According to scalar-relativistic MP2, a pair of neutral P and Cr atoms in vacuum (head-on approach along the lowest potential curve found, at the stated c.m. energy) (remark: not checked against measurements) has a classical turning point at 1 eV of 1.716 Å, a classical turning point at 3 eV of 1.609 Å, a classical turning point at 10 eV of 1.391 Å, a classical turning point at 100 eV of 0.905 Å, a classical turning point at 300 eV of 0.687 Å and a classical turning point at 1000 eV of 0.4537 Å.
At the scalar-relativistic PBE0 level, a pair of neutral Ne and La atoms in vacuum (head-on approach along the lowest potential curve found, at the stated c.m. energy) (remark: not checked against measurements) shows a classical turning point at 1000 eV of 0.508 Å and a classical turning point at 3000 eV of 0.3401 Å.
According to scalar-relativistic LDA, a pair of neutral Cl and Pd atoms in vacuum (head-on approach along the lowest potential curve found, at the stated c.m. energy) (remark: not checked against measurements) has a classical turning point at 1 eV of 1.649 Å, a classical turning point at 3 eV of 1.584 Å, a classical turning point at 10 eV of 1.443 Å, a classical turning point at 30 eV of 1.250 Å, a classical turning point at 100 eV of 1.006 Å and a classical turning point at 300 eV of 0.793 Å.
At the scalar-relativistic CCSD(T) level, a pair of neutral Cr and Kr atoms in vacuum (head-on approach along the lowest potential curve found, at the stated c.m. energy) (remark: not checked against measurements; less sure, as one determinant describes the pair poorly) shows a classical turning point at 10 eV of 1.640 Å.
At the scalar-relativistic CCSD(T) level, a pair of neutral Si and S atoms in vacuum (head-on approach along the lowest potential curve found, at the stated c.m. energy) (remark: not checked against measurements) shows a classical turning point at 1000 eV of 0.4159 Å and a classical turning point at 3000 eV of 0.2507 Å.
According to scalar-relativistic MP2, a pair of neutral Ne and Xe atoms in vacuum (head-on approach along the lowest potential curve found, at the stated c.m. energy) (remark: the same calculation in r2SCAN missed its lab check on noble gases' repulsion below 80 eV) has a classical turning point at 1 eV of 2.351 Å, a classical turning point at 3 eV of 2.033 Å, a classical turning point at 10 eV of 1.653 Å, a classical turning point at 30 eV of 1.297 Å, a classical turning point at 100 eV of 0.991 Å and a classical turning point at 300 eV of 0.754 Å.
At the scalar-relativistic Hartree-Fock level, a pair of neutral Zn and Hg atoms in vacuum (head-on approach along the lowest potential curve found, at the stated c.m. energy) (remark: not checked against measurements) shows a classical turning point at 1000 eV of 0.671 Å and a classical turning point at 3000 eV of 0.4952 Å.
At the scalar-relativistic LDA level, a pair of neutral Si and Re atoms in vacuum (head-on approach along the lowest potential curve found, at the stated c.m. energy) (remark: not checked against measurements; lacks spin-orbit coupling, which matters here) shows a classical turning point at 1 eV of 1.659 Å, a classical turning point at 3 eV of 1.605 Å, a classical turning point at 10 eV of 1.474 Å, a classical turning point at 30 eV of 1.282 Å and a classical turning point at 100 eV of 1.026 Å.
According to scalar-relativistic LDA, a pair of neutral F and Mo atoms in vacuum (head-on approach along the lowest potential curve found, at the stated c.m. energy) (remark: not checked against measurements) has a classical turning point at 1 eV of 1.389 Å, a classical turning point at 3 eV of 1.340 Å, a classical turning point at 10 eV of 1.227 Å, a classical turning point at 30 eV of 1.064 Å, a classical turning point at 100 eV of 0.845 Å and a classical turning point at 300 eV of 0.656 Å.
According to scalar-relativistic LDA, a pair of neutral B and Pt atoms in vacuum (head-on approach along the lowest potential curve found, at the stated c.m. energy) (remark: not checked against measurements) has a classical turning point at 300 eV of 0.624 Å, a classical turning point at 1000 eV of 0.4229 Å and a classical turning point at 3000 eV of 0.2771 Å.
At the scalar-relativistic ωB97M-V level, a pair of neutral Cr and Ir atoms in vacuum (head-on approach along the lowest potential curve found, at the stated c.m. energy) (remark: not checked against measurements) shows a classical turning point at 300 eV of 0.850 Å, a classical turning point at 1000 eV of 0.640 Å and a classical turning point at 3000 eV of 0.4609 Å.
According to scalar-relativistic ωB97M-V, a pair of neutral Mn and Ba atoms in vacuum (head-on approach along the lowest potential curve found, at the stated c.m. energy) (remark: not checked against measurements) has a classical turning point at 3000 eV of 0.4456 Å.
According to scalar-relativistic LDA, a pair of neutral K and Ta atoms in vacuum (head-on approach along the lowest potential curve found, at the stated c.m. energy) (remark: not checked against measurements; lacks spin-orbit coupling, which matters here) has a classical turning point at 1 eV of 2.087 Å, a classical turning point at 3 eV of 1.879 Å, a classical turning point at 10 eV of 1.620 Å, a classical turning point at 30 eV of 1.365 Å and a classical turning point at 100 eV of 1.077 Å.
At the scalar-relativistic ωB97M-V level, a pair of neutral P and Nb atoms in vacuum (head-on approach along the lowest potential curve found, at the stated c.m. energy) (remark: not checked against measurements) shows a classical turning point at 1 eV of 1.679 Å, a classical turning point at 3 eV of 1.620 Å, a classical turning point at 10 eV of 1.482 Å, a classical turning point at 30 eV of 1.279 Å, a classical turning point at 100 eV of 1.021 Å and a classical turning point at 300 eV of 0.771 Å.
At the scalar-relativistic ωB97M-V level, a pair of neutral As and Sn atoms in vacuum (head-on approach along the lowest potential curve found, at the stated c.m. energy) (remark: not checked against measurements) shows a classical turning point at 1 eV of 1.881 Å, a classical turning point at 3 eV of 1.796 Å, a classical turning point at 10 eV of 1.625 Å, a classical turning point at 30 eV of 1.404 Å, a classical turning point at 100 eV of 1.132 Å and a classical turning point at 300 eV of 0.900 Å.
At the scalar-relativistic LDA level, a pair of neutral V and Cs atoms in vacuum (head-on approach along the lowest potential curve found, at the stated c.m. energy) (remark: not checked against measurements) shows a classical turning point at 1 eV of 2.073 Å, a classical turning point at 3 eV of 1.915 Å, a classical turning point at 10 eV of 1.679 Å, a classical turning point at 30 eV of 1.426 Å, a classical turning point at 100 eV of 1.129 Å and a classical turning point at 300 eV of 0.868 Å.
At the scalar-relativistic PBE0 level, a pair of neutral Cl and Br atoms in vacuum (head-on approach along the lowest potential curve found, at the stated c.m. energy) (remark: not checked against measurements) shows a classical turning point at 1000 eV of 0.526 Å and a classical turning point at 3000 eV of 0.3502 Å.
According to scalar-relativistic r2SCAN, an isolated pair of neutral B and Pd atoms (lowest electronic state found, head-on collision, by centre-of-mass energy) (remark: not checked against measurements) has a classical turning point at 1 eV of 1.311 Å, a classical turning point at 3 eV of 1.260 Å, a classical turning point at 10 eV of 1.145 Å, a classical turning point at 30 eV of 0.987 Å, a classical turning point at 100 eV of 0.786 Å and a classical turning point at 300 eV of 0.588 Å.
According to scalar-relativistic CCSD(T), a pair of neutral He and Ag atoms in vacuum (head-on approach along the lowest potential curve found, at the stated c.m. energy) (remark: not checked against measurements) has a classical turning point at 1 eV of 1.746 Å, a classical turning point at 3 eV of 1.417 Å, a classical turning point at 10 eV of 1.126 Å, a classical turning point at 30 eV of 0.883 Å, a classical turning point at 100 eV of 0.632 Å and a classical turning point at 300 eV of 0.4437 Å.
At the scalar-relativistic PBE0 level, an isolated pair of neutral V and Re atoms (lowest electronic state found, head-on collision, by centre-of-mass energy) (remark: not checked against measurements) shows a classical turning point at 300 eV of 0.838 Å, a classical turning point at 1000 eV of 0.629 Å and a classical turning point at 3000 eV of 0.452 Å.
At the scalar-relativistic MP2 level, a pair of neutral Mo and Bi atoms in vacuum (head-on approach along the lowest potential curve found, at the stated c.m. energy) (remark: not checked against measurements; lacks spin-orbit coupling, which matters here) shows a classical turning point at 1 eV of 2.136 Å, a classical turning point at 3 eV of 2.022 Å, a classical turning point at 10 eV of 1.822 Å, a classical turning point at 30 eV of 1.576 Å and a classical turning point at 100 eV of 1.272 Å.
According to scalar-relativistic PBE0, an isolated pair of neutral As and W atoms (lowest electronic state found, head-on collision, by centre-of-mass energy) (remark: not checked against measurements) has a classical turning point at 300 eV of 0.899 Å, a classical turning point at 1000 eV of 0.668 Å and a classical turning point at 3000 eV of 0.4941 Å.
According to scalar-relativistic LDA, a pair of neutral O and Xe atoms in vacuum (head-on approach along the lowest potential curve found, at the stated c.m. energy) (remark: not checked against measurements) has a classical turning point at 1 eV of 1.569 Å, a classical turning point at 3 eV of 1.484 Å, a classical turning point at 10 eV of 1.334 Å, a classical turning point at 30 eV of 1.156 Å, a classical turning point at 100 eV of 0.930 Å and a classical turning point at 300 eV of 0.698 Å.
At the scalar-relativistic MP2 level, a pair of neutral Co and Bi atoms in vacuum (head-on approach along the lowest potential curve found, at the stated c.m. energy) (remark: not checked against measurements; lacks spin-orbit coupling, which matters here; far from CCSD(T), as second order isn't enough) shows a classical turning point at 10 eV of 1.588 Å.